Computed values

initially bare anatase TiO2(001), after adsorbing 10.9 HCl per nm², 1.28 nm² cell / r2SCAN+rVV10 (remark: a rebuilt layer, which a real surface needn't reach; the starting surface has a lower form) / valence-band maximum (VBM) of the upper half-slab on the absolute vacuum scale: -8.12 eV / lowest empty level of the top half of the slab, measured from vacuum: -5.71 eV
GaN(10-10), with one OH on each top Ga and one H on each top N, after adsorbing 2.0 HCl per nm², 0.99 nm² cell / HSE06//r2SCAN+rVV10 / valence-band maximum (VBM) of the upper half-slab on the absolute vacuum scale: -7.50 eV / lowest empty level of the top half of the slab, measured from vacuum: -3.65 eV
diamond(100)-(2×1), with one H on each dimer atom, after adsorbing 15.8 O per nm², 1.01 nm² supercell / r2SCAN+rVV10 (remark: this method missed its lab check on level shifts) / valence-band maximum (VBM) of the upper half-slab on the absolute vacuum scale: -6.04 eV / lowest empty level of the top half of the slab, measured from vacuum: -1.29 eV
H-terminated 4H-SiC(0001̄) (one H per top C atom) after adsorption of 6.1 HF per nm², 0.98 nm² supercell / HSE06//r2SCAN+rVV10 (remark: a rebuilt layer, which a real surface needn't reach; on the hexagonally stacked one of this polytype's two terraces; r2SCAN+rVV10 missed its lab check on level shifts) / valence-band maximum (VBM) of the upper half-slab on the absolute vacuum scale: -6.01 eV / lowest empty level of the top half of the slab, measured from vacuum: -2.50 eV